Computed values

We ran r2SCAN + spin-orbit coupling on Rb2PH [Pnma] and found that its valence-band spin-splitting energy is 0.00 meV, its linear-in-k valence-band spin-splitting parameter is 0.00 eV Å, its conduction band spin-splitting energy is 0.00 meV and its spin-splitting parameter α of the conduction band is 0.00 eV Å.

When Ag2TiTe3 [C2/m] is calculated with r2SCAN+rVV10, the B/G ratio is 2.33, the longitudinal sound velocity vL is 3.13 km s⁻¹, the transverse sound velocity is 1.64 km s⁻¹, the mean sound velocity vm is 1.83 km s⁻¹, the Debye temperature is 184 K and the minimum lattice thermal conductivity is 0.40 W m-1 K-1.

We ran r2SCAN+rVV10 on Sr2ZnSb2 [Cmc21] and found that its effective mass of electrons along the crystallographic a axis is 0.13 m_e, its c-axis electron effective mass is 0.66 m_e and its me*[010] is 1.1 m_e.

We ran r2SCAN+rVV10 shifted to the HSE06 gap on Rb3AuSe2 [R-3c, No. 167] and found that its refractive index extrapolated to infinite wavelength is 1.95, its high-frequency relative permittivity is 3.82, its n at 589 nm is 2.05, its long-wavelength Δn is 0.329, its birefringence (λ = 589 nm) is 0.402 and its Abbe's number is 13.

We ran r2SCAN meta-GGA on La2IrGa2 [C2/m, No. 12] and found that its electronic DOS at the Fermi energy is 0.80 per eV per atom.

When La3PtAg [C2/m, No. 12] is calculated with r2SCAN meta-GGA, the La 5d orbital occupancy per atom is 2.2, the band center ε_5d − EF of occupied La states is -1.64 eV, the La 4f orbital occupancy per atom is 0.1, the band center ε_4f − EF of occupied La states is -1.81 eV, the Pt 5d orbital occupancy per atom is 8.9 and the band center ε_5d − EF of occupied Pt states is -3.60 eV.

We ran r2SCAN+U on CsScVF6 [Imma, No. 74] and found that its Cs 5p orbital occupancy per atom is 6.0, its mean energy of the filled cesium 5p states measured from the valence band edge is -10.08 eV, its Sc 3d orbital occupancy per atom is 1.0, its mean energy of the filled scandium 3d states measured from the valence band edge is -7.83 eV, its V 3d orbital occupancy per atom is 3.4 and its mean energy of the filled vanadium 3d states measured from the valence band edge is -1.06 eV.

We ran r2SCAN meta-GGA on K2RuONCl5 [Pnma, No. 62] and found that its average K Bader charge is 0.88 e, its average Ru Bader charge is 1.38 e, its average O Bader charge is -0.35 e, its average N Bader charge is 0.22 e and its average Cl Bader charge is -0.60 e.

When Hf3Pd4 [R-3, No. 148] is calculated with r2SCAN meta-GGA, the 400–700 nm absorption cross section per volume of a sphere in water in the small-particle limit is 18 μm²/μm³ and the 700–1350 nm absorption cross section per volume of a sphere in water in the small-particle limit is 6.1 μm²/μm³.

When Na2PuBr6 [Pnnm] is calculated with r2SCAN+rVV10, the E_hull is 0.0 meV/atom, the E_coh is 3.33 eV/atom, the mass density is 4.44 g/cc and the formation energy E_f calculated with spin–orbit coupling (SOC) is -1.689 eV/atom.

When PbBrF [P4/nmm] is calculated with r2SCAN meta-GGA, the bulk modulus of elasticity is 32.8 GPa.

When BaPdInSi2 [I4mm, No. 107] is calculated with r2SCAN meta-GGA, the real permittivity ε′ at 633 nm is -3.9 and the imaginary dielectric function ε2(633 nm) is 9.2.

When MnAgGa2 [P4/mmm, No. 123] is calculated with r2SCAN meta-GGA, the volume is 15.4 Å³ per atom.

We ran r2SCAN+rVV10 on C2H6N2O [P2_12_12_1, No. 19] and found that its splitting of the top two valence bands is 0.00 eV.

We ran r2SCAN meta-GGA on Ca4IrAg [C2/c, No. 15] and found that its 400–700 nm absorption cross section per volume of a sphere in water in the small-particle limit is 37 μm²/μm³ and its 700–1350 nm absorption cross section per volume of a sphere in water in the small-particle limit is 6.7 μm²/μm³.

We ran r2SCAN+U on Ra2Cu3O4Br2 [I4/mmm, No. 139] and found that its average Ra Bader charge is 1.62 e, its average Cu Bader charge is 1.10 e, its average O Bader charge is -1.23 e and its average Br Bader charge is -0.81 e.

When Y2Pd4InSi3 [P-4m2, No. 115] is calculated with r2SCAN meta-GGA, the free-carrier plasma frequency is 5.07 eV, the root mean square (RMS) electron velocity on the Fermi surface is 6.19 ×10⁵ m/s, the figure of merit ρ0λ is 12.2 ×10⁻¹⁶ Ω m², the ωp,min is 4.69 eV, the highest plasma frequency ωp in any direction is 5.25 eV and the resistivity–mean free path product along the best axis is 11.2 ×10⁻¹⁶ Ω m².

We ran r2SCAN meta-GGA on Sr2PtAg [Amm2, No. 38] and found that its avg. Bader vol. (Sr) is 21.1 Å³, its avg. Bader vol. (Pt) is 38.2 Å³ and its avg. Bader vol. (Ag) is 33.6 Å³.

When Y2MgS4 [Pnma, No. 62] is calculated with r2SCAN meta-GGA, the me* (DOS) is 0.93 m_e, the electron effective density of states (Nc) at room temperature is 2.2e+19 cm^-3, the E_CB2 − E_CB1 is 0.03 eV, the hole effective mass is 0.79 m_e, the valence-band density-of-states effective mass is 0.85 m_e and the hole effective density of states (Nv) at room temperature is 2e+19 cm^-3.

When Cs2TiO(P2O7) [Pnma, No. 62] is calculated with r2SCAN meta-GGA, the Cs 5p orbital occupancy per atom is 6.0, the mean energy of the filled cesium 5p states measured from the valence band edge is -5.74 eV, the Ti 3d orbital occupancy per atom is 2.1, the mean energy of the filled titanium 3d states measured from the valence band edge is -2.42 eV, the P 3p orbital occupancy per atom is 1.1 and the mean energy of the filled phosphorus 3p states measured from the valence band edge is -4.90 eV.

When Zn4Ga4Al [I4/mmm, No. 139] is calculated with r2SCAN meta-GGA, the interband imaginary permittivity ε″ at 0.5 eV is 215, the interband imaginary permittivity ε″ at 0.75 eV is 89, the interband imaginary permittivity ε″ at 1 eV is 46, the interband imaginary permittivity ε″ at 1.25 eV is 33, the interband imaginary permittivity ε″ at 1.5 eV is 31 and the interband imaginary permittivity ε″ at 2 eV is 28.

We ran r2SCAN meta-GGA on ScZr2Co3 [P4/mmm] and found that its reflectance at a wavelength of 450 nm is 51 %, its reflectance at a wavelength of 550 nm is 46 %, its reflectance at a wavelength of 633 nm is 45 % and its reflectance at a wavelength of 650 nm is 45 %.

We ran r2SCAN+rVV10 shifted to the HSE06 gap on Ba3PdAs2 [Pnma, No. 62] and found that its refractive index for 589 nm light polarised parallel to the a-axis is 3.93, its nb(589 nm) is 3.84 and its refractive index at 589 nm for light polarized along c is 3.97.

We ran r2SCAN meta-GGA on Ni5AlP [P4/mmm, No. 123] and found that its Ni 3d orbital occupancy per atom is 8.9, its band center ε_3d − EF of occupied Ni states is -2.21 eV, its Al 3p orbital occupancy per atom is 2.5, its band center ε_3p − EF of occupied Al states is -4.23 eV, its P 3p orbital occupancy per atom is 3.8 and its band center ε_3p − EF of occupied P states is -5.79 eV.